* Ru₃CoCu₆Al₂ (Cm): optPBE-vdW density of states within about 0.4 eV of the Fermi level 0.702 states/eV per atom, spin polarisation near the Fermi level -21.15 %, largest spin moment on one atom 1.573 μB
* SrCuTeO₆ (P312): PBEsol+D3(BJ) (remark: doubtful: the run may have ended in a false, metastable or unconverged electronic or spin state) density of states within about 0.4 eV of the Fermi level 0.512 states/eV per atom, largest spin moment on one atom 0.000 μB
* ordered Hf₀.₅Zr₀.₅CuGa (P6̄m2), [0001] axis strained uniaxially by +1%: BEEF-vdW density of states within about 0.4 eV of the Fermi level 0.686 states/eV per atom, energy relative to the unstrained cell 0.410 meV/atom, uniaxial stress, positive in tension 0.799 GPa
* Cu₃SbS₄ (P4̄3m), P4̄3m ordered phase: DFT (PBEsol) density of states within about 0.4 eV of the Fermi level 0.354 states/eV per atom
* V₃WTi₂C₆ (C2/m), keeping the Nb₃WTi₂C₆ lattice: DFT (PBEsol) density of states within about 0.4 eV of the Fermi level 0.495 states/eV per atom
* Ni₅Sn (R32), FM spin arrangement: HSE06 hybrid DFT density of states within about 0.4 eV of the Fermi level 0.341 states/eV per atom, spin polarisation near the Fermi level -18.96 %, largest spin moment on one atom 0.920 μB
* FeAlGe (Pnma): TPSS density of states within about 0.4 eV of the Fermi level 0.206 states/eV per atom, spin polarisation near the Fermi level 71.84 %, largest spin moment on one atom 1.145 μB
* NbAl₂Co (I4/mmm), FM spin arrangement: rMS-RPBEl density of states within about 0.4 eV of the Fermi level 0.930 states/eV per atom, spin polarisation near the Fermi level -4.75 %, largest spin moment on one atom 1.083 μB
* Rh10SnGe5 (Pm), -1.5% biaxial strain in the (001) plane: r2SCAN meta-GGA density of states within about 0.4 eV of the Fermi level 0.508 states/eV per atom, energy relative to the unstrained cell 5.308 meV/atom, mean in-plane stress, positive in tension -3.878 GPa
* Nb5Ga3C (P63/mcm): DFT (PBEsol) density of states within about 0.4 eV of the Fermi level 0.442 states/eV per atom
* Ta3NiO8 (Cm): DFT-LDA density of states within about 0.4 eV of the Fermi level 0.262 states/eV per atom, spin polarisation near the Fermi level -63.04 %, largest spin moment on one atom 1.409 μB
* Ta₆Pd₇ (R3̄m), keeping the Ta₆Ni₇ lattice: DFT (PBEsol) density of states within about 0.4 eV of the Fermi level 0.770 states/eV per atom, shear modulus (Hill average) 162.6 GPa, Young's modulus (Hill average) 438.4 GPa, elastic constant C11 789.1 GPa, elastic constant C12 369.9 GPa, elastic constant C13 317.9 GPa